{"compound": "amorphous In-Ga mixed oxide with a molar In-to-Ga ratio of 1:2", "system": "O atom (bonded to 1 In and 2 Ga; 2.40 Å from the defect) at interstitial H (charge +1; as a hydroxyl; nearest metals Ga at 2.5 Å, In at 2.6 Å, Ga at 2.6 Å, In at 2.7 Å and In at 2.9 Å)", "method": "r²SCAN", "remark": "not checked against measurements; a learned potential made the glass; without the cell's charged background, about 0.2 eV higher per unit of positive charge; with the core hole its sign may differ", "initial-state O 1s core-level binding energy shift relative to the O average in the defect-free film [eV]": -0.08, "defect-induced initial-state shift in the O 1s binding energy of the same atom [eV]": 0.15}